Rb2SeBr4 [I4/mmm, tetragonal] by PBEsol -> K_0 10 GPa
Pb3Sn2S3Se2 [R3m, rhombohedral], P = 0.5 GPa by r²SCAN (remark: doubtful: the cells may differ in a second way, such as a distortion that only some of them made, so their differences needn't come from the stated change) -> calculated smallest valence-to-conduction band gap at the same k-point 0.209 eV